Computed values

Q: What does r2SCAN+rVV10 give for a gain peak (mostly the scissor of CH2 bonded to Al and C) in the infrared difference spectrum (after less before, reacting groups only, field normal to the surface, 20 cm-1 line width) of the step O-H* + AlEt3 → O-AlEt2* + C2H6 on hydroxylated (-111)-oriented monoclinic HfO2 surface with 2.3 × 10¹⁴ terminal and 2.3 × 10¹⁴ bridging OH per cm² (A_cell = 1.3 nm²) (remark: not checked against measurements; the product may have lower forms)?
A: The IR intensity increase ΔI per cell, as one line of the same peak height is 4.7 km/mol.